Computed values

According to ωB97M-V//r2SCAN+rVV10, the etch step (*O)3Si(OH) + HF(g) + MeOH(g) → (*O)3SiF + CH3OH(g) + H2O(g) (HF replacing OH, with MeOH as the proton's relay) on hydroxylated α-cristobalite SiO2(101) with 4.9 single silanols per nm² (A = 1.63 nm² per surface cell) (remark: not checked against measurements) has an E_ads of both molecules together before reaction (negative if bound) of -1.32 eV, an E_rxn, isolated reactants to isolated products of -0.31 eV, a ΔE from separated reactants to adsorbed products, prior to desorption of -1.34 eV and a ΔE_des for both gaseous products of 1.03 eV.
At the r2SCAN+rVV10 level, the etch step (*Si)2(*SiH)SiF + HF(g) + H2O(g) → (*Si)2SiF2 + *SiH2 + H2O(g) (HF breaking the Si-Si dimer bond, with H2O as the proton's relay; biaxially strained by +2%) on Si(100)-(2×1), with one H on each dimer atom (1.23 nm² cell) (remark: not checked against measurements) shows an energy of co-adsorption of both molecules prior to reaction (exothermic negative) of -0.85 eV, an E(separated products) − E(separated reactants) of -1.65 eV, a reaction energy before product desorption (relative to isolated reactants) of -1.90 eV and an energy required to desorb the volatile reaction product of 0.25 eV.